First-principles data

wurtzite ZnO (space group P63mc), Li on Zn's site next to Mg on Zn's site, charge -1, atom: Li with 4 O at 1.97 to 1.98 Å, part of the defect by r²SCAN ΔSCF (remark: such values missed their lab check, which had only other elements) => Li 1s binding energy minus that of lithium substituting for zinc in charge state -1 0.01 eV, initial-state component of the Li 1s XPS chemical shift, referenced to lithium substituting for zinc in the -1 charge state 0.00 eV, final-state contribution to the Li 1s core-level shift relative to Li on the Zn site in charge state -1 0.01 eV
indium gallium zinc oxide (space group P2/m, No. 10), substitutional lithium impurity at the zinc site next to a substitutional tungsten impurity at the indium site, Ga and Zn ordered in rows, charge +2, on the In site with 6 O at 2.15 to 2.21 Å, atom: Li with 5 O at 1.95 to 2.22 Å, part of the defect by r²SCAN ΔSCF (remark: such values missed their lab check, which had only other elements) => Li 1s binding energy minus that of lithium substituting for zinc in charge state -1 0.94 eV, initial-state component of the Li 1s XPS chemical shift, referenced to lithium substituting for zinc in the -1 charge state 0.93 eV, final-state contribution to the Li 1s core-level shift relative to Li on the Zn site in charge state -1 0.01 eV